Calculated properties

Q: What does DFT-LDA give for TiNbAl$_{6}$ [P4/mmm, tetragonal] (remark: doubtful: it includes the strain energy of another functional's geometry)?
A: The formation energy referenced to the Pm$\bar{3}$m phases of TiAl$_{3}$ and NbAl$_{3}$ is -0.426 meV atom⁻¹.